fifth intermediate in the aqueous cleavage of the Si-N bond of Si(NH2)2F-N(SiH3)2 (a cluster model of silicon nitride) by acid hydrolysis with H3O⁺, 3 further explicit waters, etchant at 1 mol/L, associative path; at this point: adduct by B3LYP-D4/C-PCM => Si-N distance (bond to the leaving group) 1.997 Å
otherwise H-covered Si(001)-2×1, reaction SiH3CH3(g) → SiH3* + CH3* (dissociative adsorption) at the two atoms of one dimer (bare Ge and bare Ge), 2.36 nm² cell by ωB97M-V//r²SCAN+rVV10 (remark: r2SCAN+rVV10 missed its lab check on barriers) => activation barrier (from the adsorbed state) 1.54 eV, transition-state energy (relative to the separated reactants) 0.97 eV, reverse barrier 2.82 eV, overall barrier (largest rise from any state to a later one) 1.54 eV
amorphous InGaZnO4 of low density (5.53 g/cm³), Zn atom (bonded to 4 O; 2.36 Å from the defect) at an O vacancy holding two H (charge +2; as one H on metal and a hydroxyl; the missing O was bonded to 1 Ga and 2 Zn; nearest metals Ga at 2.1 Å, Zn at 2.2 Å, Zn at 2.5 Å, Zn at 3.3 Å and Ga at 3.9 Å) by DFT-r2SCAN (remark: such values missed their lab check; a learned potential made the glass) => quadrupole coupling C_Q of ⁶⁷Zn 10.9 MHz, field-gradient asymmetry η 0.45
a-InGaZnO (In:Ga:Zn = 3:1:2), O atom (neighbours Zn at 1.92 Å (which has 4 O), Zn at 1.97 Å (4 O), Zn at 2.06 Å (5 O), In at 2.14 Å (5 O)), pristine, quenched model 3, 1 eV broadening, energies calibrated against the measured ZnO peak by r²SCAN with half a core hole (remark: not checked against measurements; a learned potential made the glass) => peak cross-section of the O K-edge absorption (1st of 3 peaks) 1.05 Mb, peak cross-section of the O K-edge absorption (2nd of 3 peaks) 0.99 Mb, peak cross-section of the O K-edge absorption (3rd of 3 peaks) 0.68 Mb
CHC(CH)O* → CHC(C)O* + H* on Ru(10-15) by harmonic transition-state theory on rev-vdW-DF2 (remark: this method missed its lab check on barriers) => log10 of the forward rate constant in s⁻¹ (200 °C) 10.1, log10 of the forward rate constant in s⁻¹ (300 °C) 10.6, log10 of the forward rate constant in s⁻¹ (400 °C) 11.0, log10 of the backward rate constant in s⁻¹ (300 °C, per site at unit coverages) 7.0
α-quartz SiO2(0001) with 9.7 F per nm², etch step (*O)2SiF2 + HF(g) → (*O)SiF3 + *OH (HF breaking the Si-O back bond), 1.44 nm² cell by transition-state theory on HSE06-D3(BJ)//r²SCAN+rVV10 with a CCSD(T) cluster correction (remark: r2SCAN+rVV10 missed its lab check on barriers) => log10 of the rate of crossing the barrier in s⁻¹ (from the gas at 1 Torr, per free site, 25 °C) -16.3, log10 of the rate of crossing the barrier in s⁻¹ (from the gas at 1 Torr, per free site, 250 °C) -8.2, log10 of the rate of crossing the barrier in s⁻¹ (from the gas at 1 Torr, per free site, 600 °C) -3.8, log10 of the rate constant of crossing the barrier in s⁻¹ (from the adsorbed state, 25 °C) -10.2, log10 of the rate constant of crossing the barrier in s⁻¹ (from the adsorbed state, 250 °C) -0.8
c-Si, interstitial Ir, most stable configuration of each charge state by DFT-HSE06 => relaxation volume (charge 0) 11.7 Å³, slope of the formation energy with tensile biaxial strain in the (001) plane (charge 0, minimum over orientations) -104 meV/%, slope of the formation energy with tensile biaxial strain in the (001) plane (charge 0, maximum over orientations) -62 meV/%, slope of the formation energy with tensile strain under uniaxial stress along [110] (charge 0, minimum over orientations) -64 meV/%, slope of the formation energy with tensile strain under uniaxial stress along [110] (charge 0, maximum over orientations) -15 meV/%
gaseous SiMe3(dmae), name: (2-dimethylaminoethoxy)trimethylsilane by binary-encounter-Bethe (BEB) theory on Hartree-Fock orbitals with an ωB97M-V threshold (remark: not checked against measurements) => peak total electron-impact ionization cross section 25.6 Å², electron energy at the peak of the ionization cross section 77 eV
EtCOOH adsorbed on fluorinated monoclinic HfO2(-111), with 18.3 F per nm², molecular adsorbate, areal density 0.76 nm⁻² by ωB97M-V//r²SCAN+rVV10 (remark: not checked against measurements; the surface is metastable, as it has a lower form; a bond of the surface opens) => adsorption energy (negative if bound) -1.56 eV
the gas-phase dissociative ionization e⁻ + SeHF → SeF⁺ + H + 2 e⁻ by r²SCAN-D4//ωB97X-D3(BJ) (remark: not checked against measurements) => thermochemical threshold energy at 0 K 12.76 eV
O vacancy at the 180° domain boundary on the (010) plane in polar Pca2₁ Hf0.5Zr0.5O2, for a defect in the +1 charge state on the 3-fold oxygen site at (0.25, 0.75, 0.25) of the nonpolar parent cell, one per 53 Å² of wall, cation layers alternating along c, tetragonal distortion unreversed, polar layers in registry, wall advancing without O leaving its cation tetrahedron by HSE06 on r²SCAN+rVV10 geometries (remark: not checked against measurements; the wall slides freely from some places; uncorrected for its images' field, which can attract the wall) => highest overall climb for the wall to pass the defect (easier direction) 0.255 eV, highest overall climb for the wall to pass the defect (harder direction) 0.281 eV
SiBr adsorbed on Si-terminated hexagonal MoSi2(10-11) by rev-vdW-DF2 => net Bader charge on the adsorbate -0.12 e, work function change on adsorption (one adsorbate per 1.07 nm²) 0.04 eV, highest harmonic wavenumber of the adsorbate 437 cm-1